DFT results

- initially clean bixbyite In2O3(111) with 20.3 adsorbed H atoms per nm², cell area 1.78 nm²: rev-vdW-DF2//r2SCAN+rVV10 (remark: a rebuilt layer, which a real surface needn't reach; electrons probably enter the slab's conduction band, so it's sensitive to the cell and method) ΔV_vac relative to the unmodified surface, referenced to the bulk-like potential in the slab interior -1.05 eV
- parallel bilayer MoSe2 on the sliding pathway with initial state AbA BcB and final state AbA CaC, P = 4 GPa along the layer normal, ABC notation starting at the bottom, uppercase for anion sites: r2SCAN+rVV10 (remark: this method missed its lab check) shear DW width (FK model) 2.53 nm
- Al-doped SiGe (F-43m, 2.2×10²⁰ cm⁻³, 0.926% of Si sites substituted), ordered alloy supercell, periodic charge-neutral doping, pristine r2SCAN lattice constants, SOC not included: DFT-r2SCAN (remark: not checked against measurements) Fermi level penetration into the valence band (rigid bands of the pure host, same hole density) 0.137 eV, rigid-band density of states at the Fermi level of the undoped host at the same hole concentration 2.5e+21 per eV per cm³
- gas-phase dissociative electron attachment e⁻ + TaMeCl → TaCl + CH3⁻: r2SCAN-D4//ωB97X-D3(BJ) (remark: not checked against measurements; includes a large, rough spin-orbit shift; a ground state's spin is unsure) thermochemical onset at 0 K 3.32 eV
- gaseous AlH2(NiPr2): PBE0-D3(BJ) dipole moment of the molecule, μ 1.30 D, HOMO eigenvalue -6.35 eV, theoretical HOMO–LUMO gap 5.55 eV, zero-point energy (ZPE) 548.2 kJ mol⁻¹, absolute entropy at 298 K (standard state) 423 J/(mol K), strongest IR band position (harmonic) 1924 1/cm
- Ge (germanium) [Fd-3m], antimony replacing germanium at the intrinsic stacking fault on the (111) plane, charge q = +1, vs. the same site in the bulk crystal: HSE06 on r2SCAN geometries (VASP) (remark: not checked against measurements) segregation energy in a hexagonally stacked layer 0.4 Å from the fault centre -0.059 eV, segregation energy in a hexagonally stacked layer 2.9 Å from the fault centre -0.037 eV
- bare W(110), reaction WCl4* → WCl3* + Cl* (further dissociation; following WCl5 → WCl4* + Cl*; the grafted W is bonded to four W of the surface), 1.13 nm² cell: r2SCAN+rVV10 ZPVE correction to the activation barrier 0.00 eV
- wurtzite GaN with 6.25% Mg on the cation sublattice compensated by V_N on 2.08% of N sites, fully relaxed, single Ga45Mg3N47 SQS: r2SCAN+rVV10 cell volume normalised by the number of cation sites 22.95 Å³, c/a 1.623, internal parameter u averaged over the cell 0.3769